DFT results

formula, space group, case, functional, remark, transverse speed of sound in a polycrystal [km/s], elastic Debye temperature [K]
W2MnPtNi2, P4mm, -, DFT (PBEsol), not the ground state, 2.487, 352.5
TiCoGe, P63mc, -, DFT (PBEsol), -, 3.003, 420.4
MnRu5Ga4, P4/mmm, -, DFT (r2SCAN), -, 3.276, 457.2
Fe9Co2Ni, P4/mmm, -, DFT (PBEsol), -, 3.421, 510.9
EuLi4P3, P4/mmm, -, hybrid DFT (HSE06), -, 3.249, 412.5
RbInAs, C2/m, -, DFT (r2SCAN), -, 1.282, 133.4
NiAgCu2, P2/m, -, DFT (PBEsol), -, 2.368, 341.9
Sc2Ag2Cu2CdIn, P-4m2, -, hybrid DFT (HSE06), doubtful, 2.011, 257.1
IrCoCu2Al6, P-3m1, P-3m1 order with 33% unlike pairs, MACE-MPA-0 (machine-learned potential), -, 3.563, 480.3
La2AsSe, Fmmm, -, PET-OMat-S (machine-learned potential), -, 2.366, 255.1
PtNi3S6, R32, -, PET-OMat-S (machine-learned potential), -, 2.676, 357.5
GaAl4P2As3, I-4m2, -, DFT (r2SCAN), -, 3.723, 440.2
Mg2ZnCdO4, P-1, -, SevenNet-0 (machine-learned potential), -, 3.199, 482.6
VNi6Ge6, P6/mmm, -, DFT (PBEsol), -, 3.044, 434.2
HfTiIr4Zn2, I-4m2, -, PET-OMat-S (machine-learned potential), -, 2.074, 281.1
CrFe2Ni9, P4/mmm, -, DFT (r2SCAN), -, 3.461, 516.8
Pt5Co2Sn, I4/mmm, on the lattice of Ni5Co2Sn, DFT (r2SCAN), -, 3.090, 457.1
PbSi2Ge3, C222, -, PET-MAD-S 1.6 (machine-learned potential), -, 2.535, 289.2
LuScNb2Si2, Ima2, -, DFT (PBEsol), -, 2.972, 372.5
Co15AgSn4, P4/mmm, -, DFT (PBEsol), -, 2.682, 387.8
In2Sc3AlN6, Pm, -, DFT (PBEsol), -, 4.623, 682.4
SrLi2SiTe4, I222, -, DFT (PBEsol), -, 1.754, 189.8
Zn4SSe3, Pmm2, -, hybrid DFT (HSE06), -, 2.484, 293.2
RhPS, Pmn2_1, -, DFT (r2SCAN), -, 4.074, 540.0